Computed values

[DFT-HSE06] rhombohedral ordered LiMg0.5Zn0.5N (space group R3m), neutral Zn_N (next to 4 Li, 3 Mg and 1 Zn), 24-atom cell: computed gap between filled and empty levels = 0.000 eV, largest spin moment on one atom = 0.205 μB
[PBEsol+D3(BJ)] monoclinic TeSe5 (space group C2), neutral Te_i, 36-atom cell: computed gap between filled and empty levels = 0.151 eV